an O vacancy near the interface of amorphous HfO2 on amorphous In2O3, 6.5 Å into the amorphous In2O3 from interface 1, at a site bonded to 4 In; TASK (remark: one site in one model; a metastable level in HSE06; the glass itself may hold the carrier; a charge may be bound only by the small cell; the same calculation in HSE06 missed its lab check); (+1/0) charge transition level above the a-In₂O₃ VBM 1.76 eV